NaZn2ScO4 (space group R-3m) by DFT-HSE06 => computed least direct gap 3.75 eV, density 4.61 g/cm³, energy above competing phases 16 meV/atom
SbAsO₄ (space group P2₁/m) by DFT-HSE06 => computed least direct gap 4.69 eV
Na₇P₅O₁₆ (space group C2/c) by r²SCAN+rVV10 => computed least direct gap 5.38 eV
ordered Ga₀.₅Al₀.₅IBr (space group Fmm2) by DFT-HSE06 => computed least direct gap 4.26 eV
La₄O₅Te (space group P-3m1) by DFT-HSE06 => computed least direct gap 1.99 eV, density 6.61 g/cm³, energy above competing phases 80 meV/atom
CuKTe₂ (space group P4/mbm) by DFT-HSE06 => computed least direct gap 1.07 eV
ThZrCN₄ (space group P-3m1) by DFT-HSE06 => computed least direct gap 2.99 eV
HgYCsTe₃ (space group Cmcm) by DFT-HSE06 => computed least direct gap 1.74 eV
TiNiBi₂O₆ (space group P2₁/c) by r²SCAN+U => computed least direct gap 2.63 eV
HB₄O₅F₃ (space group P1) by DFT-r2SCAN => computed least direct gap 8.42 eV
ScBr3 (space group P63/mmc) by HSE06+D3 => computed least direct gap 3.13 eV, density 3.55 g/cm³, energy above competing phases 131 meV/atom; vs lab value: ScBr3 (R-3): optical gap 3.5 eV (p to d band edge, approximate, optical absorption), density 3.914 g/cm³
Sr₂BH₄I₃ (space group P3m1) by DFT (LDA) => computed least direct gap 3.19 eV
CrLiSe₂ (space group R-3m) by DFT-HSE06 => computed least direct gap 2.18 eV
SnTiSrBaO₆ (space group F-43m) by DFT-HSE06 => computed least direct gap 4.83 eV
AsSeCl (space group P2₁/c) by HSE06+D3 => computed least direct gap 2.20 eV, density 4.22 g/cm³, energy above competing phases 28 meV/atom
Pt₃K₂Te₄ (space group Fmmm) by DFT-HSE06 => computed least direct gap 1.43 eV
NaAgAs2Te4 (space group R-3m) by DFT-HSE06 => computed least direct gap 0.72 eV
K2CaGe2Te2O12 (space group C2/m) by HSE06+D3 => computed least direct gap 3.26 eV, density 4.74 g/cm³, energy above competing phases 171 meV/atom
ScTlO₂ (space group Pmmn) by DFT-HSE06 => computed least direct gap 2.82 eV
WMoO6 (space group R3) by DFT-HSE06 => computed least direct gap 3.74 eV
manganese tribromide (MnBr₃) (space group P3₁) by DFT-HSE06 => computed least direct gap 1.02 eV
BaLaO₄B (space group P-6m2) by DFT-HSE06 => computed least direct gap 4.53 eV
InBaKAs₂ (space group Cmc2₁) by DFT-HSE06 => computed least direct gap 0.59 eV, density 4.62 g/cm³
Pb2CdTeO6 (space group R-3) by DFT-HSE06 => computed least direct gap 4.06 eV